## Sc-Co-Rh-Sn compound Sc4Co5RhSn4 (space group Pm)
r²SCAN results
V/N: 17 A^3/atom

## silver zinc arsenide Ag5ZnAs (space group P4/mmm)
r²SCAN results
V/N: 18 A^3/atom

## chromium nickel boride Cr2NiB2 (space group Immm), (100) surface plane, 10.6 Å film
r²SCAN results
mean density of states in a window of roughly ±0.2 eV centred on EF: 0.696 states/eV per atom

## Mg-Ag-Zn compound Mg5AgZn2 (space group I4/mcm)
HSE results
mean density of states in a window of roughly ±0.4 eV centred on EF: 0.263 states/eV per atom